DFT results

| Formula | Symmetry | measured | Method | Result |
|---|---|---|---|---|
| AlGe₃Si₆ | Imm2 | - | PBEsol, fully quasi-harmonic | average linear CTE at 300 K from full quasi-harmonic PBEsol calculations 2.5 10⁻⁶/K |
| KSr3TaO6 | R-3c | - | DFT (r2SCAN) | magnetic moment 0.00 Bohr magnetons per atom |
| SrZnAsF | P4/nmm | - | r²SCAN+rVV10 | crystal density 5.44 g/cm^3; E_hull (compound itself excluded from the hull) -25 meV atom⁻¹; atomization energy per atom 4.03 eV atom⁻¹ |
| Ca2Pt3 | Immm | - | phonons alone in r²SCAN, at 300 K | electron λ_mfp (300 K, r2SCAN) 20.9 nm |
| 2H-MoTe₂ | - | band gap = 1.0 eV (2H, indirect, bulk) | hybrid DFT (HSE06) | calculated band gap 1.13 eV |
| K₄H₃(OH) | R3m | - | the Wannier-Mott model (on r²SCAN's masses and permittivity) | excitonic binding energy EB from the Mott–Wannier model 0.876 eV; exciton radius in the hydrogenic Wannier-Mott model 3.3 Å |
| KZn₄P₃ | R-3m | - | hybrid DFT (HSE06) | calculated band gap 1.21 eV |
| orthorhombic CaTiO₃ | - | size of the birefringence = 0.002 (perovskite, orthorhombic, single crystal, at 589 nm), refractive index = 2.34 (perovskite, at 589 nm) | an independent-particle absorption spectrum (r²SCAN, shifted to HSE06's gap) | optical birefringence at 589 nm 0.006; refractive index at a wavelength of 589 nm 2.32; calculated absorption onset offset E_onset − Eg 0.05 eV |
| chalcopyrite CdSiAs2 | I-42d | formation enthalpy = -74.5 kJ/mol | DFT (r2SCAN) | formation enthalpy -0.20 eV atom⁻¹ |
| Bi₂HgSe₂Cl₄ | C2/m | - | DFT (r2SCAN) | atomic volume 27.4 Å3/atom |
| AcIr₃Al₂ | P6/mmm | - | isotropic Eliashberg theory in PBEsol | isotropic Eliashberg Tc 4.5 K |
| LiBaF3 | Pm-3m | - | r²SCAN, on the structure from HSE06 | electronic contribution to the dielectric constant (r2SCAN) 2.49 |